DFT results

- cubic CaF2 (#225), shear displacement of 1/2[1-10] across the (111) slip plane, interplanar spacing 1.57 Å at the slip plane: HSE06 on r²SCAN geometries (remark: not checked against measurements) unstable stacking-fault energy, relaxed only along the normal 796 mJ/m²